First-principles data

hybrid DFT (HSE06) run on β-SiC, H–vacancy defect pair (Hᵢ–V(Si)), 3C polytype, charge -1, spin 1, about C3v symmetry, nucleus: C with 3 Si at 1.83 Å, with the most spin, mean of 3 alike finished: isotropic ¹³C hyperfine coupling constant = 61.6 MHz, dipolar ¹³C hyperfine coupling constant T (A∥ = a_iso + 2T) = 23.2 MHz, spin density integrated over the atom's Voronoi cell = 0.522 electrons, site-projected net spin of s character (PAW sphere) = 0.026 electrons, p-orbital spin population in the atom's PAW sphere = 0.267 electrons